Simulation summary

PBE-D4 gives SiO2 with ATO topology at 330 K and 4 bar (single-component Xe) a diffusion barrier height of 0.599 RT and a log10 of the Henry's law constant in mmol/(g bar) of 2.13.